Calculated properties

Na2LiRh3O6 (C2/m) was studied in PBEsol (remark: doubtful), where its hole conductivity effective mass (directional harmonic mean) equals 3.734 mₑ.

Within PBE, CsRbPdBiAs (Amm2) (remark: doubtful) is found to have a hole conductivity effective mass (directional harmonic mean) of 1.033 mₑ.

Within r2SCAN, Pb₂GeSiO₈ (C2/m) (remark: doubtful) is found to have a hole conductivity effective mass (directional harmonic mean) of 2.358 mₑ.

A freestanding sheet of In₂SeS (P3m1) (number of layers: 1) was studied in LDA, where its hole conductivity effective mass (directional harmonic mean) equals 3.890 mₑ.

Within PBEsol, In₂Al₂P₃Sb (Amm2) is found to have a hole conductivity effective mass (directional harmonic mean) of 0.182 mₑ, a VRH shear modulus G of 33.04 GPa, a Young's modulus E in the Hill approximation of 85.03 GPa, a Poisson's ratio (Voigt–Reuss–Hill average) of 0.287, a Vickers hardness (empirical model) of 4.988 GPa and a longitudinal wave velocity of the polycrystalline aggregate of 5.153 km s⁻¹.

PbCd₅Se₂S₃Te (Cm) was studied in PBEsol (remark: doubtful), where its hole conductivity effective mass (directional harmonic mean) equals 0.711 mₑ.

A freestanding sheet of Ga₈Se₅Te₃ was studied in PBEsol, where its hole conductivity effective mass (directional harmonic mean) equals 0.219 mₑ.

Within PBE+D3(BJ), a freestanding sheet of scandium(III) chloride (ScCl₃) (R3̄) (thickness of 4 layers) is found to have a hole conductivity effective mass (directional harmonic mean) of 5.357 mₑ.

In3AlGa2N6 (P31m) was studied in AM05, where its hole conductivity effective mass (directional harmonic mean) equals 0.282 mₑ.

Within LDA, a freestanding sheet of tungsten disulphide (WS₂) (P6₃/mmc) (thickness of 2 layers) is found to have a hole conductivity effective mass (directional harmonic mean) of 0.891 mₑ.

Within PBE, LiNbS₃ (R3c) is found to have a hole conductivity effective mass (directional harmonic mean) of 0.782 mₑ.

Cd₆Te₅Se (Cm) was studied in vdW-DF, where its hole conductivity effective mass (directional harmonic mean) equals 0.127 mₑ.

bct carbon (I4/mmm) was studied in r2SCAN, where its hole conductivity effective mass (directional harmonic mean) equals 0.468 mₑ and its largest normal-mode wavenumber at the simulation cell's Brillouin-zone center equals 1341 cm^-1. In experiments on C (diamond, Fd-3m), the hole mass is 0.75 m_e (Hall effective mass).

Within PBEsol, Sc3In2N5 (C2/m) (remark: doubtful) is found to have a hole conductivity effective mass (directional harmonic mean) of 0.508 mₑ.

Within PBE+D3(BJ), a sheet of InSe (R3m) (1 layer) is found to have a hole conductivity effective mass (directional harmonic mean) of 3.767 mₑ.

Within PBEsol, Ag3NbS4 (P-43m) is found to have a hole conductivity effective mass (directional harmonic mean) of 0.708 mₑ, a VRH shear modulus G of 14.62 GPa, a Young's modulus E in the Hill approximation of 37.70 GPa, an elastic constant C11 of 66.31 GPa, an elastic constant C12 of 11.49 GPa and an elastic constant C44 of 9.34 GPa.

Within RPBE, ZrSnSi₂O₈ (Immm) is found to have a hole conductivity effective mass (directional harmonic mean) of 1.744 mₑ.

Within PBE, HfGeSi₄N₈ (Pm) (remark: doubtful) is found to have a hole conductivity effective mass (directional harmonic mean) of 1.347 mₑ.

Al₄AsP₃O₁₆ (I4̄) was studied in PBEsol (remark: doubtful), where its hole conductivity effective mass (directional harmonic mean) equals 5.334 mₑ.

BiSbAsPO₁₀ (P1) was studied in BLYP, where its hole conductivity effective mass (directional harmonic mean) equals 2.446 mₑ.

Within LDA, a freestanding sheet of Zr₂SnPtS₈ (C2/m) (number of layers: 1) (remark: doubtful) is found to have a hole conductivity effective mass (directional harmonic mean) of 0.359 mₑ.

Within vdW-DF, CsK₃I₂Br₂ (I4/mmm) (remark: doubtful) is found to have a hole conductivity effective mass (directional harmonic mean) of 1.066 mₑ.

alpha-KH₂N was studied in r2SCAN (remark: doubtful), where its hole conductivity effective mass (directional harmonic mean) equals 1.519 mₑ.

BiSbO₂Br₂ (Imma) was studied in LDA, where its hole conductivity effective mass (directional harmonic mean) equals 1.159 mₑ.

Within r2SCAN, Th₂SiGeO₈ (I4̄m2) is found to have a hole conductivity effective mass (directional harmonic mean) of 1.430 mₑ, a VRH shear modulus G of 57.52 GPa, a Young's modulus E in the Hill approximation of 155.3 GPa, a largest normal-mode wavenumber at the simulation cell's Brillouin-zone center of 894.7 cm^-1, a ΔE_mix vs. I41/amd ThSiO₄ and I41/amd ThGeO₄ of 4.719 meV per atom and a Poisson's ratio (Voigt–Reuss–Hill average) of 0.350.

Within PBEsol, Cs₂AgAuI₃Cl₃ (Fmm2) (remark: doubtful) is found to have a hole conductivity effective mass (directional harmonic mean) of 1.145 mₑ.

Within optB88-vdW, WMoTe4 (Pmma) (remark: doubtful) is found to have a hole conductivity effective mass (directional harmonic mean) of 1.483 mₑ.

HfSn2GeO8 (Immm) was studied in vdW-DF-cx, where its hole conductivity effective mass (directional harmonic mean) equals 1.695 mₑ.

Sb₄S₃Se₃ (Pmn2₁) was studied in LDA, where its hole conductivity effective mass (directional harmonic mean) equals 0.877 mₑ.

A freestanding sheet of alpha-germanium monoselenide (Pnma) (thickness of 2 layers) was studied in SCAN (remark: doubtful), where its hole conductivity effective mass (directional harmonic mean) equals 0.211 mₑ.

Within GFN1-xTB (tight binding), Cu₆BrCl₅ (P31m) is found to have a hole conductivity effective mass (directional harmonic mean) of 2.606 mₑ, a VRH shear modulus G of 12.26 GPa, a Young's modulus E in the Hill approximation of 34.37 GPa, a largest normal-mode wavenumber at the simulation cell's Brillouin-zone center of 252.4 cm^-1, a ΔE_mix vs. P63mc CuCl and P63mc CuBr of -2.463 meV per atom and a Poisson's ratio (Voigt–Reuss–Hill average) of 0.401.

BiSb3Se3Te3 (Cm) was studied in r2SCAN (remark: doubtful: the gap is so narrow that the bands may be inverted), where its hole conductivity effective mass (directional harmonic mean) equals 0.072 mₑ.